monoclinic ZrO2 (P21/c), Ge on Zr's site next to Ge on Zr's site, charge -1, spin 1/2, about C1 symmetry, nucleus: Zr with 7 O at 2.05 to 2.27 Å, 3.64 Å from the atom with the most spin; PBEsol on HSE06 geometries (remark: this charge is never the stable one; the isotropic part lacks core polarization); axial ⁹¹Zr hyperfine coupling b (A∥ = a + 2b): -1.31 MHz
clean Mo(110) surface, C atom (in C5H5; bonded to H and 2 C, and to Mo of the surface) of the adsorbed product of the step CoCp2 → Co(C5H5)* + C5H5*, areal coverage of 0.89 per square nanometer; r²SCAN+rVV10 (remark: the product may have lower forms); bond length C-H: 1.08 Å; bond length C-C: 1.44 Å; bond length C-Mo (to the surface): 2.24 Å; height above the adsorbate-free surface's top heavy atom: 2.3 Å
the reaction AlH(CH3)2* → Al(CH3)2* + H* on Al/Ni-terminated NiAl(110) precovered with 1.2 iPr-dad per nm², 1.64 nm² cell, iPr-dad: 1,4-diisopropyl-1,4-diazabutadiene; harmonic transition-state theory on RPBE//rev-vdW-DF2; log10 of the forward rate constant in s⁻¹ (200 °C): 11.8; log10 of the forward rate constant in s⁻¹ (300 °C): 12.0; log10 of the forward rate constant in s⁻¹ (400 °C): 12.2; log10 of the backward rate constant in s⁻¹ (300 °C, per site at unit coverages): 11.3; log10 of the reaction probability per collision from the gas (300 °C, if the layer doesn't block it): -0.1
bare Nb(110), ordered monolayer of the carboxylic acid C19H38O2 (R-COOH → RCOO* + ½ H2, R = octadecyl), 4.34 molecules per nm², 1 per cell; optB88-vdW on rev-vdW-DF2 geometries (remark: this kind of calculation missed its lab check; such changes were mostly too negative; noisy by about 0.05 eV; a carboxylate has bent over, and binds through its carbon too); change in work function on coating: -1.16 eV
N adsorbed on clean Si(100)-p(2×2) with tilted dimers, 1.7 atoms/nm², 1.18 nm^2 surface supercell; r²SCAN+rVV10 (remark: a rebuilt layer, which a real surface needn't reach); mean Bader charge before the modification (surface Si bonded to 1 N of the added atoms): -0.16 e; mean Bader charge after the modification (surface Si bonded to 1 N of the added atoms): 0.71 e; mean length of the intact back bonds to Si before the modification (surface Si bonded to 1 N of the added atoms): 2.354 Å; mean length of the intact back bonds to Si after the modification (surface Si bonded to 1 N of the added atoms): 2.367 Å
the aqueous cleavage of the Al-O bond of AlCl2(H2O)-OAl(OH)2(H2O) (a cluster model of Al2O3) by OH⁻, 3 further explicit waters, etchant at 1 mol/L, hydrolysis; LC-ωPBE-D3(BJ)/SMD//B3LYP-D4 (remark: this method missed its lab check; the change with temperature is unreliable; the metal has fewer neighbors than in many solids, so may react far more easily than its film; the metal may hold too few waters; ωB97M-V's barriers on metals are below measured ones; forms with a further bridge, which can be much lower, were left out); log10 of the Eyring rate per bond in s⁻¹ (80 °C, 1 mol/L of etchant): 9.3
elementary step RuH2(PF3)2* → RuH2(PF3)* + PF3* on RuAl(110) with mixed Al/Ru termination; harmonic transition-state theory on optB88-vdW//rev-vdW-DF2 (remark: the same calculation in rev-vdW-DF2 missed its lab check on barriers; a ligand is bound by another atom than usual); log10 of the backward rate constant in s⁻¹ (300 °C, per site at unit coverages): 8.7
bulk solid Y2O3 (Ia-3), etch reaction 1/2 Y2O3(s) + 3 Hdmae(g) → Y(dmae)3(g) + 1.5 H2O(g) (dmae = 2-dimethylaminoethoxide); ωB97M-V//r²SCAN+rVV10 (remark: only r2SCAN+rVV10 has a lab check's verdict); overall reaction energy per atom removed: 1.10 eV
amorphous SiO2 with 4.1 OH per nm², reaction O-H* + O-SiHMe(OEt)* → (O)2SiHMe* + EtOH (later ligand exchange; following O-H* + SiHMe(OEt)2 → O-SiHMe(OEt)* + EtOH; the grafted Si is bonded to one O of the surface), 1.45 nm² cell; transition-state theory on HSE06-D3(BJ)//r²SCAN+rVV10 (remark: r2SCAN+rVV10 missed its lab check on barriers; one patch of a glass that a learned potential made; the reference surface relaxed to a lower form); log10 of the rate constant of crossing the barrier in s⁻¹ (100 °C): -7.1; log10 of the rate constant of crossing the barrier in s⁻¹ (200 °C): -3.1; log10 of the rate constant of crossing the barrier in s⁻¹ (300 °C): -0.5; log10 of the rate constant of crossing the barrier in s⁻¹ (400 °C): 1.3
4H-carborundum, Be on the C site (Be_C), 4H polytype, charge -1, spin 1/2, on the quasi-cubic site of C, about Cs symmetry, nucleus: Si with 4 C at 1.89 to 1.91 Å, 3.15 Å from the atom with the most spin; DD-PBE0 on HSE06 geometries; net spin on the atom (in its Voronoi cell): 0.004 electrons
P on Si's site with added H near the interface of HfO2/SiO2 on Si(001), in the silicon, 2.1 Å away from interface 1 with SiO2, top (001) face; DFT (r2SCAN) (remark: one site in one model; shallow levels aren't counted; includes a wider rearrangement of the stack); stable charge across the gap of Si: 0.00 e
Ga(C2H5)3···CH3 pre-reaction complex for gas-phase abstraction leading to Ga(C2H4)(C2H5)2 + CH4, multiplicity = 2; PBE0-D3(BJ)//ωB97X-D3(BJ) (remark: not checked against measurements); enthalpy at 298 K relative to the separated reactants: -22.5 kJ/mol
rutile stannic oxide (P42/mnm), Al–Sb defect pair (Al_Sn–Sb_Sn), charge +1, spin 1/2, about C1 symmetry, nucleus: Sn with 6 O at 2.06 to 2.11 Å, 3.67 Å from the atom with the most spin; r²SCAN on HSE06 geometries; net spin on the atom (in its Voronoi cell): -0.001 electrons
amorphous In-Ga-Zn-O (In:Ga:Zn = 3:2:1), Zn atom (neighbours O at 1.88, 1.92, 2.12 and 2.16 Å; nearest metal Ga at 3.04 Å; 2.79 Å from the defect) at interstitial H (charge +1; as a hydroxyl; nearest metals In at 2.5 Å, Zn at 2.5 Å, Zn at 2.8 Å, In at 2.9 Å and In at 3.0 Å); DFT (r2SCAN) (remark: not checked against measurements; a learned potential made the glass; without the cell's charged background, about 0.2 eV higher per unit of positive charge; with the core hole its sign may differ); initial-state Zn 1s binding-energy shift (relative to its element's mean in the defect-free film): 0.53 eV; initial-state Zn 1s binding-energy shift (relative to the same atom without the defect): 0.34 eV
monoclinic gallia, F–Zn defect pair (F_O–Zn_Ga), ground-state structure at each charge state q; hybrid DFT (HSE06) (remark: not checked against measurements); lowest principal value of the elastic dipole (positive if it expands the crystal) (charge 0): 2.5 eV; middle principal value of the elastic dipole (positive if it expands the crystal) (charge 0): 4.0 eV; highest principal value of the elastic dipole (positive if it expands the crystal) (charge 0): 4.5 eV
tantalum interstitial in amorphous Ni60Nb40, starting positions at the largest voids, after relaxation, mean over sites; PBEsol on r²SCAN geometries (remark: not checked against measurements; a learned potential made the glass); solution energy (against bulk Ta): 0.62 eV; solution energy at the easiest hop's saddle (against bulk Ta): 2.28 eV